DFT results

r2SCAN+rVV10 run on NH₄Na₂Tl₃Be₂InAlF₁₄ [P1, triclinic] finished: shear modulus = 17 GPa, Young's modulus = 44 GPa
r2SCAN+U run on Ni₄VO₅ [I4/m, tetragonal], temperature: 300 (remark: without scattering by spins) finished: lattice thermal conductivity in its best direction at 300 K by the Boltzmann equation in r2SCAN+U = 21.45 W/(m K), mean lattice thermal conductivity with one isotope of each element at 300 K by the Boltzmann equation in r2SCAN+U = 21.75 W/(m K), lattice thermal conductivity along a at 300 K by the Boltzmann equation in r2SCAN+U = 21.22 W/(m K), lattice thermal conductivity along b at 300 K by the Boltzmann equation in r2SCAN+U = 21.22 W/(m K), lattice thermal conductivity along c at 300 K by the Boltzmann equation in r2SCAN+U = 21.45 W/(m K)
r²SCAN run on Zr₈S₁₃Cl [R3, rhombohedral] finished: bulk modulus = 53 GPa
r²SCAN run on hexagonal GeSb₂Te₄, carriers: holes, per-atom: 0.05 finished: superconducting temperature with 0.05 holes per atom in r2SCAN = 0.6 K, superconducting temperature by anisotropic theory with 0.05 holes per atom in r2SCAN = 0.7 K, electron-phonon coupling λ with 0.05 holes per atom in r2SCAN = 0.46, logarithmic mean energy of the phonons that couple with 0.05 holes per atom in r2SCAN = 7.5 meV